First-principles data

Calculations on the (100) surface of cubic Ag2MoO4 (silver molybdenum oxide) (Fd-3m) with r²SCAN+rVV10 yield a surface energy of 0.67 J/m².

Calculations on the (211) surface of HfIr3 (Pm-3m) with r2SCAN yield a surface energy of 3.04 J/m².